DFT results

a 2-atom Co cluster on TiN(111), with a full layer of O in the places of the next N, and H on one O in three, lowest flat-lying form by r2SCAN+rVV10 (remark: an idealized termination) → d_min(Co-Co) in the cluster 2.12 angstrom, nearest-neighbor distance to a surface O atom 1.88 angstrom, Q_Bader of the cluster 0.66 e, Hirshfeld net spin population N↑ − N↓ of the cluster 4.8 Bohr magnetons, adhesion energy relative to the free cluster frozen in its supported geometry (positive = bound) 2.30 eV